With PBEsol at r2SCAN's lattice, we obtain for Be on Ga's site next to C on O's site in beta-Ga2O3 (C2/m) (charge +3, at a 6-fold site of Ga and a 4-fold site of O, C1 but nearly Cs symmetry, local vibrational mode: the 3rd highest of 3, mainly a stretch of O-Be) (remark: its lab check passed, but had no case like this) a harmonic wavenumber of 885 cm^-1.
Calculations on the band of the O-H stretch of hydrogen-bonded OH bonded to Si (the 2nd highest in wavenumber of 3 such; one mode per cell) at the reacting site before the step O-H* + O-SiMe2(NMe2)* → (O)2SiMe2* + HNMe2 (earlier: SiMe2(NMe2)2 binds at O-H and loses NMe2 as HNMe2) on amorphous SiO2 surface with 4.1 OH groups per nm² (supercell cross-section 1.5 nm²) with r2SCAN+rVV10 (remark: such values missed their lab check in r2SCAN+rVV10; one small patch, and a learned potential made the glass) yield a harmonic wavenumber of 3451 cm^-1 and a harmonic band position after H → D exchange of 2516 cm^-1.